LDA gives neutral Zr on the Mo site in MoZrS3Te (P3m1, No. 156) (24-atom cell) (remark: doubtful: the average over energy may be far from the value at the Fermi level itself, and can even change the other way) a density of states within about 0.4 eV of the Fermi level of 0.638 states/eV per atom. PBE predicts that the (100) surface of PtCuAl4 (I422) (12.2 Å film) has a density of states within about 0.2 eV of the Fermi level of 0.412 states/eV per atom. revPBE predicts that a neutral Ni vacancy in half-Heusler NiMnSb (F-43m) (24-atom cell) has a density of states within about 0.4 eV of the Fermi level of 0.337 states/eV per atom, a spin polarisation near the Fermi level of 55.85 %, a net spin moment of the cell of 32.16 μB and a largest spin moment on one atom of 3.826 μB. MACE-MPA-0 (machine-learned potential) predicts that SiGeC2 (P4/mmm, No. 123) has an energy of formation of 0.90 eV per atom. PET-OMat-S (machine-learned potential) gives the (10-10) surface of Sn2ZnNi (P-3m1, No. 164) (14.7 Å film) a surface energy of 0.73 J/m². PBEsol gives SnGe (Fmmm, No. 69) a density of states within about 0.4 eV of the Fermi level of 0.419 states/eV per atom. AM05 gives the (110) surface of PtF4 (Fdd2, No. 43) (13.5 Å film) (remark: doubtful: the gap is so narrow that the bands may be crossed or inverted) a calculated smallest direct gap of 0.048 eV. PBEsol gives the (010) surface of NiCoGeSi (P21/m, No. 11) (8.1 Å film) a mean distance to the nearest neighbour of 2.245 Å, a distance between the film's outermost nuclei of 6.563 Å and a shortest distance between two atoms of 2.193 Å. PBE gives the (110) surface of zinc-blende CuCl (F-43m) (3.8 Å film) a mean distance to the nearest neighbour of 2.251 Å, a distance between the film's outermost nuclei of 2.174 Å and a shortest distance between two atoms of 2.251 Å. MS2 gives chalcopyrite GaCuSe2 (I-42d, No. 122) a calculated smallest direct gap of 0.432 eV. In the lab, it shows a band gap of 1.68 eV (chalcopyrite, 300 K). PET-OMat-S (machine-learned potential) predicts that MgHgCd3Se5 (Cm, No. 8) has a volume of 29.5 Å³ per atom. PBE predicts that a Mg dopant on a Tl site in TlLi3Te3 (Pm-3m, No. 221) (1 in 8) (remark: doubtful) has a substitution energy of -1.19 eV.